tetragonal SrTiO₃, Ti-site Ir, total magnetic moment 3 μB for q = +2 and 2 μB for q = +1
functional: DFT-HSE06
remark: depends on the cell's size; may include a distortion of the host itself
mass-weighted lattice relaxation ΔQ between the +2 and +1 charge states: 1.65 amu^½ Å
largest atomic displacement between the +2 and +1 charge states: 0.08 Å

a-InGaZnO₄ terminated by OH at an areal density of 6.9 nm⁻², band of the O-H stretch of OH bonded to Al (one mode per cell) at the reacting site after the step O-AlMe(OiPr)* + H2O → O-Al(OH)(OiPr)* + CH4 (earlier: AlMe2(OiPr) monomer binds at O-H and loses Me as CH4), lateral cell size 1.2 nm²
functional: r2SCAN+rVV10
remark: one small patch, and a learned potential made the glass; the product may have lower forms
average length of the stretching bonds: 0.955 Å
longitudinal Cartesian force constant between the bonded atoms: 52.8 eV/Å²

rhombohedral LaAlO₃ [R3̄c], Al-site Sc, total magnetic moment 1 μB for q = +1 and 0 μB for q = 0
functional: HISS
remark: such values missed their lab check
accepting-mode phonon energy ħΩ for charge state +1, along the +1/0 configuration coordinate: 32 meV
structural relaxation energy of the q = 0 state from the atomic positions of the q = +1 state: 1.44 eV
Huang–Rhys factor S for relaxation in charge state 0 from the geometry of charge state +1: 35
accepting-mode phonon energy ħΩ for charge state 0, along the +1/0 configuration coordinate: 36 meV
emission linewidth at 0 K for electron capture by the +1 charge state: 0.62 eV

a regular Hf-O bond near the interface of HfO2 on In-terminated InP(001), 3.0 Å into the amorphous HfO2 from interface 1, the upper cation-terminated (001) face of InP against HfO2, total charge 0, reaction: Hf-O + H2 → Hf-H + H-O
functional: DFT-HSE06
remark: one path at one site in one model; the bonds that change differ from those named; may include a change elsewhere in the stack; not checked against measurements
initial-state energy relative to the isolated neutral site and gas-phase H₂: 0.46 eV
ETS − E(site⁰) − E(H₂, gas): 0.98 eV
EFS relative to neutral site + H₂(g): 0.36 eV